Task: estimate the r2SCAN ΔSCF on r2SCAN+rVV10 geometries result for a surface Mo atom (bonded to 10 Mo, and to F and C of the adsorbate; level with the adsorbate-free surface's top heavy atom; one of 2 alike) beside intact adsorbed CF2 on pristine Mo(110) (coverage 0.89 per nm²) (remark: its lab check passed, but had no case like this; at best metastable, as a reacted form is lower).
Answer: Mo 3d5/2 binding energy (referenced to the Fermi level, calibrated to one measured line) 227.84 eV, ΔE_B(Mo 3d5/2) relative to the substrate line -0.05 eV, initial-state contribution to the Mo 3d5/2 core-level shift relative to the substrate peak 0.10 eV and final-state component of the Mo 3d5/2 CLS (referenced to the substrate line) -0.15 eV